{"formula": "CH2CHCHC on the (111) surface of platinum", "xc": "rev-vdW-DF2", "nearest surface Pt distance from adsorbate C [angstrom]": 1.96, "maximum C-C bond length within the adsorbate [angstrom]": 1.47, "longest intra-adsorbate C-H bond length [angstrom]": 1.10}